{"formula": "(100)-oriented Ge2Nb2Ta surface", "sg": "P4/mbm, no. 127", "case": "10.2 Å slab", "xc": "HSEsol", "work function φ [eV]": 4.36}
{"formula": "Co2NiAl3", "sg": "P3m1", "case": "(11-20) surface, 5.4 Å film", "xc": "HSE", "remark": "doubtful", "work function φ [eV]": 4.30}
{"formula": "(100)-oriented CuMg4Zn surface", "sg": "I422, no. 97", "case": "13.1 Å slab", "xc": "r²SCAN", "work function φ [eV]": 3.49}
{"formula": "AuGeTe4", "case": "thin film exposing the (100) face, around 10 Å in thickness, indices relative to the ordered structure's axes", "xc": "GGA-PBEsol", "work function φ [eV]": 4.83}
{"formula": "(11-20)-oriented AgAuBaMg surface", "sg": "R3m, no. 160", "case": "4.7 Å slab", "xc": "r²SCAN+SOC", "work function φ [eV]": 3.12}
{"formula": "(010)-oriented AuCu5 surface", "sg": "Cmmm, no. 65", "case": "11.0 Å slab", "xc": "DFT-LDA", "work function φ [eV]": 4.79}
{"formula": "(110)-oriented Al3FeMn2 surface", "sg": "P4/mmm, no. 123", "case": "6.0 Å slab", "xc": "vdW-DF", "work function φ [eV]": 4.54}
{"formula": "TaWSi", "sg": "Ima2", "case": "(010) surface, 9.0 Å film", "xc": "GGA-PBEsol", "work function φ [eV]": 4.10}
{"formula": "(10-10)-oriented Ge2Pt2Zn surface", "sg": "P-3m1, no. 164", "case": "11.2 Å slab", "xc": "r²SCAN", "work function φ [eV]": 4.81}
{"formula": "La2IrAg", "sg": "R-3m", "case": "(11-20) surface, 8.4 Å film", "xc": "HISS", "work function φ [eV]": 3.20}
{"formula": "(001)-oriented B3FeMn surface", "sg": "Cmcm, no. 63", "case": "5.9 Å slab", "xc": "r²SCAN", "work function φ [eV]": 5.14}
{"formula": "NbTi2C3", "sg": "P-3m1", "case": "(10-10) surface, 10.7 Å film", "xc": "rev-vdW-DF2", "work function φ [eV]": 4.23}